Calculated properties

At the r2SCAN level, VIr5 (Cmmm) shows a density of states within about 0.2 eV of the Fermi level of 0.602 states/eV per atom.
At the PBEsol level, NiGe2 (Fm-3m) shows a density of states within about 0.2 eV of the Fermi level of 0.366 states/eV per atom, a mean Fermi velocity of 7.948 10⁵ m/s, a shear modulus (Hill average) of 35.02 GPa, a Young's modulus (Hill average) of 96.04 GPa, an elastic constant C11 of 168.0 GPa and an elastic constant C12 of 102.3 GPa.
At the PBEsol level, ZrNb3C3 (R3m) (remark: doubtful: the average over energy may be far from the value at the Fermi level itself, and can even change the other way) shows a density of states within about 0.2 eV of the Fermi level of 0.623 states/eV per atom.
According to r2SCAN, Y2ScSi6 (P6/mmm) (remark: doubtful) has a density of states within about 0.2 eV of the Fermi level of 0.550 states/eV per atom.
At the WC level, MgHf2Ti (P4/mmm) shows a density of states within about 0.2 eV of the Fermi level of 0.918 states/eV per atom and a mean Fermi velocity of 2.783 10⁵ m/s.
According to HSE06, SrAg5 (P6/mmm) (lattice parameters set to SrMg5 values) has a density of states within about 0.2 eV of the Fermi level of 0.418 states/eV per atom.
According to optPBE-vdW, TiV3Mo2C3 (P3m1) has a density of states within about 0.2 eV of the Fermi level of 0.630 states/eV per atom.
At the MN12-SX level, Hf3SSe2Te3 (P3m1) (-1.5% (0001) biaxial strain) shows a density of states within about 0.2 eV of the Fermi level of 0.129 states/eV per atom.
At the vdW-DF3-opt2 level, Ni2AuZn (Cmmm) (remark: doubtful: the average over energy may be far from the value at the Fermi level itself, and can even change the other way) shows a density of states within about 0.2 eV of the Fermi level of 0.652 states/eV per atom.
According to LAK, Pd4Se (P-421c) (+2.4% uniaxial strain along [001]) has a density of states within about 0.2 eV of the Fermi level of 0.464 states/eV per atom.
According to r2SCAN, La2Al2S (R-3m) (lattice parameters set to La2Al2Se values) has a density of states within about 0.2 eV of the Fermi level of 0.406 states/eV per atom, a Drude plasma energy (mean over directions) of 2.659 eV, a Drude plasma energy (in the basal plane) of 2.598 eV, a Drude plasma energy (along c) of 2.777 eV, a resistivity times mean free path, ρλ (mean over directions) of 29.85 10⁻¹⁶ Ω m² and a resistivity times mean free path, ρλ (in the basal plane) of 31.29 10⁻¹⁶ Ω m².
According to SCAN+rVV10, Y3AgAl5 (P-62m) has a density of states within about 0.2 eV of the Fermi level of 0.343 states/eV per atom.
According to MS-B86bl, La3ZnIn2 (P4/mmm) has a density of states within about 0.2 eV of the Fermi level of 0.847 states/eV per atom.
According to r2SCAN, Ca2P (Pnnm) has a density of states within about 0.2 eV of the Fermi level of 0.771 states/eV per atom.
At the LDA level, Co2Pt2IrAl (P4mm) shows a density of states within about 0.2 eV of the Fermi level of 1.170 states/eV per atom, a spin polarisation near the Fermi level of -44.83 % and a largest spin moment on one atom of 1.843 μB.
At the r2SCAN+D3(BJ) level, MgSrPdAg (R3m) shows a density of states within about 0.2 eV of the Fermi level of 0.348 states/eV per atom and a mean Fermi velocity of 8.021 10⁵ m/s.